Computed values

We ran LAK on r2SCAN geometries on an O atom (bonded to 2 Ga; to 3 Ga without the defect; 3.18 Å from the defect) at an O vacancy (charge 0; the missing O was bonded to 2 Ga; nearest metals Ga at 1.7 Å, Ga at 1.7 Å, Zn at 2.7 Å, Ga at 2.9 Å and Zn at 3.1 Å) in amorphous In-Ga-Zn oxide (In:Ga:Zn = 1:4:1) (remark: such values missed their lab check; a learned potential made the glass; the sign means little, as η is near 1) and found that its quadrupole coupling C_Q of ¹⁷O is -5.13 MHz.
We ran a mean-field microkinetic model on rev-vdW-DF2 (worse than guessing on published processes) on thermal ALD of Cu on Cu(111) from Cu(P(CH3)3)Cp, then HI, then H2 (doses: 10 Pa for 2 s then 100 Pa for 10 s then 100 Pa for 10 s, with 5 s purges) (remark: this model missed its lab check; the precursor already loosens a ligand as it lands; the model has no sink for the precursor's carbon, so any that stays limits growth; by-products leave only because the model's crowding weakens their binding; self-limited growth) and found that its net Cu growth per cycle (100 °C) is 0.53 atoms/nm², its net Cu growth per cycle (200 °C) is 3.2 atoms/nm², its net Cu growth per cycle (300 °C) is 3.2 atoms/nm² and its net Cu growth per cycle (400 °C) is 4.3 atoms/nm².
When gaseous SeCl(OSiMe3) (name: chloro(trimethylsiloxo)selenium) is calculated with ωB97M-V//ωB97X-D3(BJ), the Se 4p share of the extra electron's orbital in the relaxed anion is 81 %, the Cl 3p share of the extra electron's orbital in the relaxed anion is 10 %, the O 2p share of the extra electron's orbital in the relaxed anion is 7 % and the root-mean-square radius of the extra electron's orbital in the relaxed anion is 1.7 Å.
We ran HISS on the chlorine-beryllium pair (ClC–BeSi) in 4H-SiC (on the hexagonal site of C and the quasi-cubic site of Si, net spin 0 μB at charge +1 and 1 μB at charge 0, in a metastable form at charge +1) (remark: the carrier moves to other atoms on the way, and a lower barrier may exist; such barriers missed their lab check, and real ones can be far lower) and found that its classical capture barrier from the configuration-coordinate curves (electron capture at charge +1) is 0.08 eV and its Marcus capture barrier (electron capture at charge +1) is 0.00 eV.
When an O atom (neighbours Ga at 1.82 Å (which has 4 O), Ga at 1.87 Å (4 O), Ga at 2.06 Å (5 O)) in amorphous Ga-Zn-O with Ga:Zn = 5:1 (defect-free, quenched sample 3, 1 eV broadening, energy scale calibrated to ZnO's measured peak) is calculated with r2SCAN with half a core hole (remark: not checked against measurements; a learned potential made the glass), the peak cross-section of the O K-edge absorption (1st of 3 peaks) is 1.00 Mb, the peak cross-section of the O K-edge absorption (2nd of 3 peaks) is 1.17 Mb and the peak cross-section of the O K-edge absorption (3rd of 3 peaks) is 0.76 Mb.
When C_O-H complex near the a-Al₂O₃/a-InGaZnO₄ interface (2.8 Å into the amorphous InGaZnO4 from interface 1) is calculated with HISS (remark: one site in one model; the glass itself may hold the carrier; the passivant doesn't stay bonded at the defect; includes a wider rearrangement of the stack; an unsure charge correction; its depth differs with its charge; the same calculation in HSE06 missed its lab check), the transition level above valence band of amorphous InGaZnO4 (+7/+3) is 3.55 eV.
When an ordered monolayer of the silanetriol C12H28O3Si (O-H* + R-Si(OH)3 → O-Si(OH)2R* + H2O, R = dodecyl) on hydroxylated m-HfO₂(1̄11) (terminal OH: 2.3 per nm², bridging OH: 2.3 per nm²) is calculated with optB88-vdW on rev-vdW-DF2 geometries (remark: not checked against measurements; the silanes aren't cross-linked; a small difference, which magnifies errors; at one density or more, protons moved, so the layer isn't quite the equation's product; at one density or more, includes a rearrangement of the surface), the reaction energy per added molecule (on going from 2.29 to 4.58 per nm², negative if favourable) is -1.8 eV.
When a surface Si atom (bonded to Si and 2 Ge, and to N of the adsorbate; 1.9 Å below the adsorbate-free surface's top heavy atom) beside reacted Hf(NMe2)4 (turned into C8H24ClHfN4 (with Cl from the slab, on Si)) on (100)-oriented Si₀.₅Ge₀.₅ in the 2×1 dimer reconstruction with one chemisorbed Cl at every dimer atom (coverage 0.82 per nm²) is calculated with r2SCAN+rVV10 (remark: one random arrangement of the alloy; other products may be lower), the bond length Si-Si is 2.40 Å, the shortest bond length Si-Ge is 2.41 Å, the longest bond length Si-Ge is 2.50 Å and the bond length Si-N (to the adsorbate) is 1.82 Å.
We ran PBEsol on the band of the rock of CH3 bonded to Si (the 3rd highest in wavenumber of 3 such; one mode per cell) at the reacting site after the step Si-H* + SiMe3(NMe2) → Si-SiMe3* + HNMe2 on hydrogen-terminated silicon (100)-(2×1) with one hydrogen atom at each end of every dimer (1.2 nm² cell) (remark: not checked against measurements; the product may have lower forms; rough, from few k-points) and found that its infrared intensity (per cell, summed over both in-plane directions) is 0.5 km/mol.
We ran HSE06 on O vacancy near the amorphous HfO₂/amorphous Al₂O₃ interface (5.5 Å into the amorphous HfO2 from interface 1, at a site bonded to 3 Hf, Fermi level at the VBM of amorphous HfO2, against O2 molecules) (remark: one site in one model; not converged with the cell's size; not checked against measurements) and found that its formation energy (charge +1) is 2.17 eV.
When Ru substituting for Ti at the coincidence interface of C54 TiSi2(001) with two sheets of graphene (one solute atom per 0.59 nm², matched at 1:4 surface cells, rotated by 0.1°, graphene strained by -2.8% and -3.4%, with a the shortest axis and c the longest) is calculated with r2SCAN+rVV10 (remark: not checked against measurements; an idealized interface, with no sites tried inside the graphene), the segregation energy from a substitutional site in bulk TiSi2 (negative if bound) (most stable site) is -0.40 eV.
We ran rev-vdW-DF2 on TaBr₅(ads) on Al₃Ta(110) (Al-term., 5.0 C₂H₅/nm² preadsorbed) (1.4 nm² cell) and found that its longest Ta-Br bond length within the adsorbate is 2.49 Å.
We ran ωB97M-V/SMD//B3LYP-D4 on the breaking of the silicon–silicon bond in Si(OH)₃-Si(SiH₃)₂GeH₃ (a molecular model of SiGe) by the HF₂⁻ ion in water (3 further explicit waters, etchant at 1 mol/L, associative path) (remark: this method missed its lab check) and found that its gas-phase electronic part of the Gibbs energy barrier at 25 °C is -112.6 kJ/mol, its continuum solvation part of the Gibbs energy barrier at 25 °C is 80.4 kJ/mol, its zero-point part of the Gibbs energy barrier at 25 °C is 11.2 kJ/mol, its thermal enthalpy part of the Gibbs energy barrier at 25 °C is -0.6 kJ/mol and its entropic (-TΔS) part of the Gibbs energy barrier at 25 °C is 55.8 kJ/mol.
We ran ωB97M-V//ωB97X-D3(BJ) on the oxidative addition reaction MoBr₄ + CH₄ → MoH(CH₃)Br₄ in the gas phase (remark: this method missed its lab check on transition metals' reaction enthalpies) and found that its reaction enthalpy at 298 K is 222.5 kJ/mol, its Gibbs energy of reaction at 100 °C and 1 bar is 273.0 kJ/mol, its Gibbs energy of reaction at 200 °C and 1 bar is 285.8 kJ/mol, its Gibbs energy of reaction at 300 °C and 1 bar is 298.2 kJ/mol and its Gibbs energy of reaction at 400 °C and 1 bar is 310.2 kJ/mol.
When an O atom (of a hydroxyl; neighbours Ga at 1.95 Å (which has 3 O), Zn at 2.05 Å (4 O); H at 0.970 Å; 0.97 Å from the defect) at interstitial H (charge -1; as a hydroxyl; nearest metals Ga at 2.5 Å, Zn at 2.6 Å, Zn at 2.7 Å, Ga at 2.7 Å and Ga at 3.6 Å) in amorphous Ga-Zn oxide (Ga:Zn = 1:1) is calculated with LAK on r2SCAN geometries (remark: such values missed their lab check; a learned potential made the glass; metals trap two of the electrons; includes a lasting rearrangement of the glass), the quadrupole coupling C_Q of ¹⁷O is -7.34 MHz and the field-gradient asymmetry η is 0.69.
We ran HSE06 on r2SCAN geometries on an In atom (neighbours O at 2.08, 2.09, 2.11, 2.12 and 2.30 Å; nearest metal Zn at 3.08 Å; 4.62 Å from the defect) at an O vacancy holding one H (charge 0; as H on metal; the missing O was bonded to 1 In, 1 Ga and 1 Zn; nearest metals Ga at 1.7 Å, Zn at 2.2 Å, In at 2.3 Å, Ga at 2.8 Å and Ga at 3.3 Å) in amorphous InGaZnO4 of low density (5.53 g/cm³) (remark: not checked against measurements; a learned potential made the glass; it may ionize in a larger cell; this method's Ga and In couplings were 30 to 70% too small in two measured radicals; the isotropic part lacks core polarization; this form is never the stable one in HSE06) and found that its isotropic ¹¹⁵In hyperfine coupling is 159 MHz, its principal ¹¹⁵In hyperfine value (smallest in size) is 157 MHz, its principal ¹¹⁵In hyperfine value (middle in size) is 158 MHz and its principal ¹¹⁵In hyperfine value (largest in size) is 161 MHz.
We ran ωB97X-D3(BJ) on the gas-phase ligand exchange TiH3F + BH3 → TiH4 + BH2F and found that its reaction entropy at 298 K and 1 bar is 0.8 J/(mol K) and its zero-point contribution to the reaction enthalpy is -3.1 kJ/mol.
When the hydrogen interstitial (H_i) in the vicinity of the interface between HfO₂/SiO₂ and Si₀.₇₅Ge₀.₂₅(001) coherently strained to silicon (1.4 Å into the amorphous SiO2 from interface 1, the upper (001) face of Si0.75Ge0.25 against SiO2, bonded to 2 Si at charge +1, bonded to 1 Si at charge -1) is calculated with HSE06 (remark: one site in one model; its rebonding leaves an atom further out short of a bond; this method missed its lab check), the isotropic Si-29 hyperfine coupling of the atom with the most spin (charge state 0) is -270.4 MHz.
We ran DD-PBE0 on HSE06 geometries on the titanium-hafnium pair (TiAl–HfAl) in wurtzite AlN in P6₃mc, no. 186 (charge -1, spin 3/2, about C1 symmetry, nucleus: Al with 4 N at 1.82 to 1.91 Å, 3.18 Å from the atom with the most spin) (remark: the ground state is unsure) and found that its quadrupole coupling eQVzz/h of ²⁷Al is -4.58 MHz and its net spin on the atom (in its Voronoi cell) is 0.013 electrons.
When an O atom (bonded to 2 In and 2 Zn at 2.05 to 2.19 Å) in amorphous In-Zn-O with In:Zn = 1:1 (defect-free, quenched sample 7) is calculated with r2SCAN with semicore states (remark: such values missed their lab check; a learned potential made the glass), the quadrupole coupling C_Q of ¹⁷O is -1.09 MHz.
We ran r²SCAN on Ru migration by the interstitial mechanism in TaB2 in P6/mmm and found that its Bader charge of Ru (at the transition state) is -0.59 e, its magnetic moment of Ru (at the transition state) is 0 μB, its relaxation volume (at the transition state) is 26.0 Å³, its shortest Ru-B distance (at the transition state) is 2.04 Å and its shortest Ru-Ta distance (at the transition state) is 2.12 Å.
We ran RPBE on rescaled r2SCAN geometries on an interstitial sulfur atom (Sᵢ) in Ti₅Si₃ in P6₃/mcm, no. 193 (most stable site, S next to 6 Ti, S taken from H2S with release of H2) (remark: not checked against measurements) and found that its solution energy (without zero-point energy) is -2.37 eV and its solution energy (with zero-point energy from r2SCAN) is -2.44 eV.
When SiGe (F-43m) with Cd on 3.12% of the Si sites (7.3×10²⁰ cm⁻³) (ordered alloy, periodic array of neutral dopants, at the undoped r2SCAN lattice, no spin-orbit coupling) is calculated with LAK on r2SCAN geometries (remark: not checked against measurements; its carriers are neither clearly free nor bound), the shift of the conduction band edge on doping (aligned at the host's cores) is 0.068 eV, the spectral weight kept by the conduction band edge is 97 %, the share of the conduction band edge on Cd is 0.9 % and the spin splitting of the conduction band edge (minority minus majority) is 0.013 eV.
When Ru(dmbd)(CO)3 adsorbed on Ru(10-15) (dmbd: 2,3-dimethylbutadiene) is calculated with detailed balance with unit sticking on RPBE//rev-vdW-DF2 (remark: the same calculation in rev-vdW-DF2 missed its lab check on binding energies), the log10 of the desorption rate constant in s⁻¹ (200 °C) is -0.5, the log10 of the desorption rate constant in s⁻¹ (300 °C) is 3.0 and the log10 of the desorption rate constant in s⁻¹ (400 °C) is 5.5.
We ran DD-RSH-CAM on substitutional potassium on the barium site (KBa) in rhombohedral BaTiO₃ and found that its distance from the K atom to its nearest neighbour, O (charge +1) is 2.55 Å, its displacement of the K atom from the lattice site (charge +1) is 0.10 Å, its distance from the K atom to its nearest neighbour, O (charge -1) is 2.78 Å and its displacement of the K atom from the lattice site (charge -1) is 0.03 Å.
We ran r2SCAN on HSE06 geometries on the zirconium-carbon pair (ZrAl–CAl) in corundum (Al₂O₃) (charge +1, spin 1/2, about C3 symmetry, nucleus: C with 3 O at 1.39 Å, part of the defect and with the most spin) (remark: this charge is never the stable one) and found that its net spin on the atom (in its Voronoi cell) is 0.681 electrons.
We ran PBEsol on Mo substituting for Si at the (211) twin boundary in C11b WSi2 (one solute atom per 0.85 nm²) (remark: not checked against measurements) and found that its segregation energy from a substitutional site in bulk WSi2 (negative if bound) (most stable site) is -3.23 eV.
When the polar-face SiO₂/4H-SiC interface with a C adatom dangling bond over a second-layer C, backed by three Si (0.5 Å into the amorphous SiO2 from interface 1, the Si face, (0001), of 4H-SiC against SiO2, total charge 0, reaction: C• + HF → C-F + H) is calculated with HSE06 (remark: one path at one site in one model; a route with other bond changes is lower; the released atom ends up bonded, not free; an end point may not be fully relaxed; more than one step, with one saddle converged; not checked against measurements), the energy of the transition state relative to the neutral dangling bond alone and HF in the gas is 1.44 eV.
We ran LAK ΔSCF on r2SCAN geometries on the nearest metal to an H on metal at an O vacancy holding one H (charge +1) in amorphous In-Zn-O with In:Zn = 1:2 (remark: not checked against measurements; a learned potential made the glass; some sites include a lasting rearrangement of the glass) and found that its scatter (1σ) of the core-level Zn 2p binding-energy shift (over 18 sites where that is Zn) is 0.19 eV.
When gaseous V(OMe)3 (name: trimethoxovanadium) is calculated with binary-encounter-Bethe (BEB) theory on Hartree-Fock orbitals with an ωB97M-V threshold (remark: not checked against measurements; its ionization threshold is unsure), the total electron-impact ionization cross section at 8 eV is 0.0259 Å², the total electron-impact ionization cross section at 10 eV is 0.167 Å² and the total electron-impact ionization cross section at 12 eV is 0.378 Å².
When an H atom (neighbours Ga at 1.67 Å (which has 3 O), Ga at 1.68 Å (3 O); nearest O at 2.65 and 2.77 Å) at an O vacancy holding two H (charge 0; as two H on metals; the missing O was bonded to 2 Ga and 1 Zn; nearest metals Ga at 1.8 Å, Ga at 1.9 Å, Zn at 2.5 Å, Ga at 2.6 Å and Zn at 3.2 Å) in amorphous mixed oxide of indium, gallium and zinc in the atomic proportions 1:3:6 is calculated with r²SCAN (remark: such values missed their lab check, which had only other elements; a learned potential made the glass), the quadrupole coupling C_Q of ²H is 0.085 MHz and the field-gradient asymmetry η is 0.25.
We ran rev-vdW-DF2 with HSE06 band edges on substitutional silicon on the oxygen site (SiO) in tetragonal rutile SnO₂ (with the pure elements as reservoirs) (remark: an unsure finite-size correction; not checked against measurements) and found that its formation energy with Fermi level in mid gap is -0.29 eV.